Simulation summary

LaPt2Zn2(1 0 0) slab (I4/mmm), 4.0 Å film by r2SCAN meta-GGA → surface energy 1.22 J/m2
InAl2C(10-10) slab (P63/mmc), 13.5 Å film by HSE06 hybrid DFT (remark: doubtful: it includes the strain energy of another functional's geometry) → surface energy 1.37 J/m2